| Compound | Space group | System | Method | Remark | Result |
|---|---|---|---|---|---|
| WV2C3 | Amm2 | - | mBEEF | - | density of states within about 0.2 eV of the Fermi level 0.449 states/eV per atom; spin polarisation near the Fermi level -25.20 %; largest spin moment on one atom 0.721 μB |
| TiAgZnCd | P4mm | - | LAK | - | density of states within about 0.2 eV of the Fermi level 0.675 states/eV per atom; mean Fermi velocity 4.014 10⁵ m/s |
| Ru3Cu2Ag | P3m1 | - | HSE06 hybrid DFT | - | density of states within about 0.2 eV of the Fermi level 0.460 states/eV per atom; spin polarisation near the Fermi level -4.33 %; largest spin moment on one atom 1.255 μB |
| MgPdZn$_2$ | P4/mmm | - | DFT-LDA | - | density of states within about 0.2 eV of the Fermi level 0.292 states/eV per atom; mean Fermi velocity 10.89 10⁵ m/s |
| HfSn$_2$ | Cmcm | - | r2SCAN meta-GGA | - | density of states within about 0.2 eV of the Fermi level 0.324 states/eV per atom |
| HfWSe$_2$Te$_2$ | P$\bar{6}$m2 | - | DFT (PBEsol) | - | density of states within about 0.2 eV of the Fermi level 0.372 states/eV per atom |
| IrCo$_2$Al$_3$ | Cmmm | - | r2SCAN+rVV10 | - | density of states within about 0.2 eV of the Fermi level 0.371 states/eV per atom |
| TaAl$_2$ | Pmmn | - | DFT (PBEsol) | - | density of states within about 0.2 eV of the Fermi level 0.516 states/eV per atom; Drude plasma energy (mean over directions) 5.991 eV; resistivity times mean free path, ρλ (mean over directions) 9.523 10⁻¹⁶ Ω m² |
| ordered Hf$_{0.5}$Ti$_{0.5}$IrAgGa | P$\bar{4}$m2 | using the HfTiIr$_2$Cu$_2$Ga$_2$ cell parameters | SG4 | - | density of states within about 0.2 eV of the Fermi level 0.646 states/eV per atom |
| ScRu2P2 | I4/mmm | - | TM | - | density of states within about 0.2 eV of the Fermi level 0.385 states/eV per atom |
| W$_3$Te | Pm$\bar{3}$n | - | DFT-LDA | - | density of states within about 0.2 eV of the Fermi level 0.660 states/eV per atom |
| L10 VPt | - | - | HSE06 hybrid DFT | - | density of states within about 0.2 eV of the Fermi level 0.419 states/eV per atom; mean Fermi velocity 7.032 10⁵ m/s |
| Nb$_4$AuSiC$_2$ | P$\bar{6}$m2 | - | DFT-LDA | - | density of states within about 0.2 eV of the Fermi level 0.553 states/eV per atom |
| Sc$_2$Sn | P6$_3$/mmc | - | LDA+SOC | - | density of states within about 0.2 eV of the Fermi level 1.577 states/eV per atom |
| Y$_3$C$_2$ | P$\bar{3}$m1 | - | HSE06 hybrid DFT | - | density of states within about 0.2 eV of the Fermi level 0.252 states/eV per atom |
| γ-TiAl | - | -3% strain along [001], no Poisson relaxation | BEEF-vdW | - | density of states within about 0.2 eV of the Fermi level 0.904 states/eV per atom; mean Fermi velocity 3.651 10⁵ m/s; energy relative to the unstrained cell 8.330 meV/atom; uniaxial stress, positive in tension -5.097 GPa |
| La$_6$LuScO$_2$ | Fm$\bar{3}$m | biaxially strained by +1% in the (001) plane | r2SCAN+D3(BJ) | - | density of states within about 0.2 eV of the Fermi level 0.825 states/eV per atom; energy relative to the unstrained cell 1.603 meV/atom; mean in-plane stress, positive in tension 0.956 GPa |
| BaCuZnGa | R3m | - | HSE06 hybrid DFT | - | density of states within about 0.2 eV of the Fermi level 0.396 states/eV per atom; mean Fermi velocity 5.547 10⁵ m/s |
| MgZrCuAg | F$\bar{4}$3m | using the MgZrAuAg cell parameters | HSE06 hybrid DFT | - | density of states within about 0.2 eV of the Fermi level 0.381 states/eV per atom; mean Fermi velocity 5.595 10⁵ m/s |
| hcp Pt | P6$_3$/mmc | - | rSCAN | - | density of states within about 0.2 eV of the Fermi level 1.698 states/eV per atom; mean Fermi velocity 4.150 10⁵ m/s |
| HfPt$_7$ | Fm$\bar{3}$m | - | HSE06 hybrid DFT | - | density of states within about 0.2 eV of the Fermi level 0.795 states/eV per atom; shear modulus (Hill average) 74.30 GPa; Young's modulus (Hill average) 203.3 GPa; elastic constant C11 323.8 GPa; elastic constant C12 222.9 GPa; elastic constant C44 96.35 GPa |
| TaMo$_2$N$_3$ | Amm2 | using the TaNb$_2$N$_3$ cell parameters | r2SCAN meta-GGA | - | density of states within about 0.2 eV of the Fermi level 0.550 states/eV per atom; Drude plasma energy (mean over directions) 4.923 eV; resistivity times mean free path, ρλ (mean over directions) 9.155 10⁻¹⁶ Ω m² |
| Nb$_2$Si | P$\bar{6}$2m | - | r2SCAN-L | - | density of states within about 0.2 eV of the Fermi level 0.964 states/eV per atom |
| WMoTiC$_3$ | P$\bar{6}$ | - | AM05 | - | density of states within about 0.2 eV of the Fermi level 0.707 states/eV per atom |
| MgSi | Cmcm | - | LDA (VWN) | - | density of states within about 0.2 eV of the Fermi level 0.355 states/eV per atom; mean Fermi velocity 7.630 10⁵ m/s |
| Sn7C | Pm | - | HSE06 hybrid DFT | - | density of states within about 0.2 eV of the Fermi level 0.136 states/eV per atom |
| HfTaCoNi | Amm2 | - | r2SCAN-L | - | density of states within about 0.2 eV of the Fermi level 0.491 states/eV per atom; mean Fermi velocity 3.248 10⁵ m/s |
| PdNi$_2$Ga | P4/mmm | - | HSE06 hybrid DFT | doubtful: it relaxed to a cell whose proportions differ from the given one's by over 8% | density of states within about 0.2 eV of the Fermi level 0.245 states/eV per atom; spin polarisation near the Fermi level 4.26 %; largest spin moment on one atom 0.772 μB |
| Mo$_2$RhIr | Pmmm | - | r2SCAN meta-GGA | - | density of states within about 0.2 eV of the Fermi level 0.467 states/eV per atom; mean Fermi velocity 6.332 10⁵ m/s |
| Sr$_2$AuZn | Amm2 | - | r2SCAN meta-GGA | - | density of states within about 0.2 eV of the Fermi level 0.635 states/eV per atom; mean Fermi velocity 4.280 10⁵ m/s; Drude plasma energy (mean over directions) 3.789 eV; resistivity times mean free path, ρλ (mean over directions) 20.10 10⁻¹⁶ Ω m² |
| Ti$_3$Zn$_2$Si | P4/mmm | - | vdW-DF3-opt2 | - | density of states within about 0.2 eV of the Fermi level 0.918 states/eV per atom |
| Nb$_2$Mn$_3$Ge | R$\bar{3}$m | - | DFT-LDA | - | density of states within about 0.2 eV of the Fermi level 1.137 states/eV per atom; spin polarisation near the Fermi level 52.81 %; largest spin moment on one atom 1.010 μB |